Calculated properties

At the ωB97M-V/SMD//B3LYP-D4 with no outer waters level, the aqueous conversion of [CeF4(H2O)4] (dodecahedral, singlet) to [CeF4(H2O)2] (octahedral, singlet) (balanced by liquid water) (remark: not checked against measurements) shows a ΔG° at 25 °C of -8.4 kJ mol⁻¹.
At the PBE0-D3(BJ)/SMD//B3LYP-D4 with no outer waters level, the aqueous conversion of [YF(H2O)7]²⁺ (dodecahedral, singlet) to [YF(H2O)6]²⁺ (pentagonal bipyramidal, singlet) (water gained or lost referenced to the liquid) (remark: not checked against measurements) shows a ΔG° at 25 °C of 9.6 kJ mol⁻¹.
According to ωB97M-V/SMD//B3LYP-D4 with no outer waters, the aqueous conversion of [Pt(SO4)(H2O)3] (square planar, singlet, ligand bound by 1 sulfuryl O) to [Pt(SO4)(H2O)2] (square planar, singlet, ligand bound by 2 sulfuryl O) (balanced by liquid water; ligand, in any protonation state: sulfate) (remark: not checked against measurements) has a ΔG° at 25 °C of 8.9 kJ mol⁻¹.
At the ωB97M-V/SMD//B3LYP-D4 with no outer waters level, the aqueous conversion of [ZnF(OH)(H2O)3] (trigonal bipyramidal, singlet) to [ZnF(OH)(H2O)2] (tetrahedral, singlet) (water gained or lost referenced to the liquid) (remark: not checked against measurements) shows a ΔG° at 25 °C of -4.2 kJ mol⁻¹.
At the PBE0-D3(BJ)/SMD//B3LYP-D4 with no outer waters level, the aqueous conversion of [Fe(C2H6NO)(H2O)4]²⁺ (octahedral, sextet, ligand bound by 1 alcohol O and 1 amine N) to [Fe(C2H7NO)(OH)(H2O)4]²⁺ (octahedral, sextet, ligand bound by 1 alcohol O, protonated at amine N) (balanced by liquid water; ligand, in any protonation state: ethanolamine) (remark: not checked against measurements) shows a ΔG° at 25 °C of -2.1 kJ mol⁻¹.
At the LC-ωPBE-D3(BJ)/SMD//B3LYP-D4 with no outer waters level, the aqueous conversion of [MoO2(C6H5O3)(OH)(H2O)] (distorted octahedral, singlet, ligand bound by 1 carbonyl O and 1 phenolic O) to [MoO2(C6H5O3)(OH)] (trigonal bipyramidal, singlet, ligand bound by 1 carbonyl O and 1 phenolic O) (balanced by liquid water; ligand, in any protonation state: maltolate) (remark: not checked against measurements) shows a ΔG° at 25 °C of 0.4 kJ mol⁻¹.
According to ωB97M-V/SMD//B3LYP-D4 with no outer waters, the aqueous conversion of [Sn(NO3)(H2O)3]⁺ (roughly square pyramidal, singlet, ligand bound by 2 O) to [Sn(NO3)(H2O)2]⁺ (pyramidal, with the ion at the apex, singlet, ligand bound by 2 O) (balanced by liquid water; ligand, in any protonation state: nitrate) (remark: not checked against measurements) has a ΔG° at 25 °C of 5.6 kJ mol⁻¹.
At the ωB97M-V/SMD//B3LYP-D4 with no outer waters level, the aqueous conversion of [Cu(H2O)4]⁺ (tetrahedral, singlet) to [Cu(H2O)3]⁺ (T-shaped, singlet) (water gained or lost referenced to the liquid) (remark: not checked against measurements) shows a ΔG° at 25 °C of -3.2 kJ mol⁻¹.
At the LC-ωPBE-D3(BJ)/SMD//B3LYP-D4 with no outer waters level, the aqueous conversion of [NiF2(OH)(H2O)3]⁻ (distorted octahedral, triplet) to [NiF2(OH)(H2O)]⁻ (tetrahedral, triplet) (water gained or lost referenced to the liquid) (remark: not checked against measurements) shows a ΔG° at 25 °C of -1.7 kJ mol⁻¹.
According to r2SCAN-D4/SMD//B3LYP-D4 with no outer waters, the aqueous conversion of [La(H3SiO4)(H2O)7]²⁺ (square antiprismatic, singlet, ligand bound by 1 O, protonated at O ×3) to [La(H3SiO4)(H2O)5]²⁺ (octahedral, singlet, ligand bound by 1 O, protonated at O ×3) (balanced by liquid water; ligand, in any protonation state: silicate) (remark: not checked against measurements) has a ΔG° at 25 °C of 15.5 kJ mol⁻¹.
At the ωB97M-V/SMD//B3LYP-D4 with 12 explicit outer waters and a learned potential's vibrations level, the aqueous conversion of [Ag(NH2OH)2(H2O)2]⁺ (seesaw, singlet, ligand bound by 2 amine N, protonated at O on N ×2) to [Ag(NH2OH)2]⁺ (linear, singlet, ligand bound by 2 amine N, protonated at O on N ×2) (balanced by liquid water; ligand, in any protonation state: hydroxylamine) (remark: not checked against measurements; unsure by about 10 kJ/mol) shows a ΔG° at 25 °C of 6.0 kJ mol⁻¹.
According to r2SCAN-D4/SMD//B3LYP-D4 with no outer waters, the aqueous conversion of [Co(HO2)3(H2O)3]⁻ (octahedral, quartet, ligand bound by 3 O, protonated at O ×3) to [Co(HO2)3(H2O)2]⁻ (trigonal bipyramidal, quartet, ligand bound by 3 O, protonated at O ×3) (balanced by liquid water; ligand, in any protonation state: peroxide) (remark: not checked against measurements) has a ΔG° at 25 °C of -25.4 kJ mol⁻¹.
According to ωB97M-V/SMD//B3LYP-D4 with 12 explicit outer waters and a learned potential's vibrations, the aqueous conversion of [Ti(C6H6NO6)(OH)(H2O)] (octahedral, singlet, ligand bound by 1 amine N and 3 carboxyl O) to [Ti(C6H6NO6)(OH)(H2O)2] (pentagonal bipyramidal, singlet, ligand bound by 1 amine N and 3 carboxyl O) (balanced by liquid water; ligand, in any protonation state: nitrilotriacetate) (remark: not checked against measurements; unsure by about 10 kJ/mol) has a ΔG° at 25 °C of 4.0 kJ mol⁻¹.
According to r2SCAN-D4/SMD//B3LYP-D4 with no outer waters, the aqueous conversion of [Ag(C2H7NO)(H2O)]⁺ (distorted T-shaped, singlet, ligand bound by 1 alcohol OH and 1 amine N, protonated at coordinated alcohol O) to [Ag(C2H7NO)(H2O)]⁺ (linear, singlet, ligand bound by 1 amine N, protonated at alcohol O) (ligand, in any protonation state: ethanolamine) (remark: not checked against measurements) has a ΔG° at 25 °C of 2.5 kJ mol⁻¹.
According to ωB97M-V/SMD//B3LYP-D4 with 12 explicit outer waters and a learned potential's vibrations, the aqueous conversion of [Sb(C3H2O4)(OH)(H2O)2] (square pyramidal, singlet, ligand bound by 2 carboxyl O) to [Sb(C3H2O4)(OH)(H2O)] (seesaw, singlet, ligand bound by 2 carboxyl O) (balanced by liquid water; ligand, in any protonation state: malonate) (remark: not checked against measurements; unsure by about 10 kJ/mol) has a ΔG° at 25 °C of 0.0 kJ mol⁻¹.
At the r2SCAN-D4/SMD//B3LYP-D4 with no outer waters level, the aqueous conversion of [Hf(C3H2O4)(OH)2(H2O)3] (distorted pentagonal bipyramidal, singlet, ligand bound by 2 carboxyl O) to [Hf(C3H3O4)(OH)3(H2O)2] (octahedral, singlet, ligand bound by 1 carboxyl O, protonated at carboxyl O) (balanced by liquid water; ligand, in any protonation state: malonate) (remark: not checked against measurements) shows a ΔG° at 25 °C of 13.1 kJ mol⁻¹.
At the PBE0-D3(BJ)/SMD//B3LYP-D4 with no outer waters level, the aqueous conversion of [Cd(C4H4O6)(H2O)5] (capped trigonal prismatic, singlet, ligand bound by 1 alcohol OH and 1 carboxyl O, protonated at alcohol O and coordinated alcohol O) to [Cd(C4H4O6)(H2O)3] (octahedral, singlet, ligand bound by 1 alcohol OH and 2 carboxyl O, protonated at alcohol O and coordinated alcohol O) (balanced by liquid water; ligand, in any protonation state: L-tartrate) (remark: not checked against measurements) shows a ΔG° at 25 °C of -18.3 kJ mol⁻¹.
According to PBE0-D3(BJ)/SMD//B3LYP-D4 with no outer waters, the aqueous conversion of [Pb(NH3)(H2O)5]²⁺ (distorted pentagonal pyramidal, singlet) to [Pb(NH3)(H2O)4]²⁺ (square pyramidal, singlet) (water gained or lost referenced to the liquid) (remark: not checked against measurements) has a ΔG° at 25 °C of -5.4 kJ mol⁻¹.
At the r2SCAN-D4/SMD//B3LYP-D4 with no outer waters level, the aqueous conversion of [Ce(NH3)(H2O)8]³⁺ (tricapped trigonal prismatic, doublet) to [Ce(NH3)(H2O)6]³⁺ (capped octahedral, doublet) (balanced by liquid water) (remark: not checked against measurements; Ce's f orbital was held fixed, which can move it by several kJ/mol) shows a ΔG° at 25 °C of 13.1 kJ mol⁻¹.
At the r2SCAN-D4/SMD//B3LYP-D4 with no outer waters level, the aqueous conversion of [Ni(C3H4N2)(OH)(H2O)4]⁺ (octahedral, triplet, ligand bound by 1 ring N, protonated at ring N) to [Ni(C3H4N2)(OH)(H2O)3]⁺ (square pyramidal, triplet, ligand bound by 1 ring N, protonated at ring N) (balanced by liquid water; ligand, in any protonation state: imidazole) (remark: not checked against measurements) shows a ΔG° at 25 °C of 7.3 kJ mol⁻¹.
At the LC-ωPBE-D3(BJ)/SMD//B3LYP-D4 with no outer waters level, the aqueous conversion of H4P2O7 (singlet, closed by a hydrogen bond from an acidic OH to another of its oxygens, protonated at phosphoryl O ×4) to H4P2O7 (singlet, protonated at phosphoryl O ×4) (ligand, in any protonation state: pyrophosphate) (remark: not checked against measurements) shows a ΔG° at 25 °C of 0.9 kJ mol⁻¹.
According to ωB97M-V/SMD//B3LYP-D4 with no outer waters, the aqueous conversion of [TiO(C6H4O2)(OH)2]²⁻ (distorted square pyramidal, singlet, ligand bound by 2 phenolic O) to [Ti(C6H4O2)(OH)4]²⁻ (octahedral, singlet, ligand bound by 2 phenolic O) (balanced by liquid water; ligand, in any protonation state: catecholate) (remark: not checked against measurements) has a ΔG° at 25 °C of 12.3 kJ mol⁻¹.
According to PBE0-D3(BJ)/SMD//B3LYP-D4 with no outer waters, the aqueous conversion of [Hf(NO2)(OH)3(H2O)2] (distorted octahedral, singlet, ligand bound by 1 O) to [Hf(NO2)(OH)3(H2O)3] (pentagonal bipyramidal, singlet, ligand bound by 1 N) (balanced by liquid water; ligand, in any protonation state: nitrite) (remark: not checked against measurements) has a ΔG° at 25 °C of 37.3 kJ mol⁻¹.
At the ωB97M-V/SMD//B3LYP-D4 with no outer waters level, the aqueous conversion of [Zr(OH)2(H2O)6]²⁺ (dodecahedral, singlet) to [Zr(OH)2(H2O)5]²⁺ (pentagonal bipyramidal, singlet) (water gained or lost referenced to the liquid) (remark: not checked against measurements) shows a ΔG° at 25 °C of -6.2 kJ mol⁻¹.